First-principles data

compound, functional, remark, activation energy (E_a) relative to the adsorbed reactant state [eV]
the reaction Ti(cyclo[CCHCHCHCH])* → Ti* + cyclo[CCHCHCHCH]* on Si/Ti-terminated Ti5Si3(0001), RPBE//rev-vdW-DF2, the program warned about an electronic state; the saddle has no imaginary mode on a rigid slab, 0.95
the reaction CH3CH(CH2)NC(CH3)NCH(CH3)CH3* → CH3CH(CH2)NC(CH2)NCH(CH3)CH3* + H* on Ni/Si-terminated NiSi(010) (axes b < a < c), optB88-vdW//rev-vdW-DF2, the same calculation in rev-vdW-DF2 missed its lab check, 0.85